compound & symmetry & method & remark & net moment [μB/atom] \\
\hline
FeO$_2$Tl & R$\bar{3}$m, #166 & DFT-r2SCAN & - & 0.00 \\
CdMgCs & I$\bar{4}$2m & DFT-r2SCAN & - & 0.00 \\
LiBaAs & P-6m2 & r²SCAN+rVV10 & - & 0.00 \\
ScMnBe4 & Cmmm & DFT-r2SCAN & - & 0.00 \\
YLaS$_4$ & Aea2 & r²SCAN+rVV10 & - & 0.00 \\
Co$_3$Li$_2$F$_{12}$ & P1 & r²SCAN+U & the magnetic order is undecided & 0.00 \\
LiPb2O2Cl & Cm & r²SCAN+rVV10 & - & 0.00 \\
MnNaF$_4$ & C2/m & r²SCAN+rVV10 & the magnetic order is undecided & 0.67 \\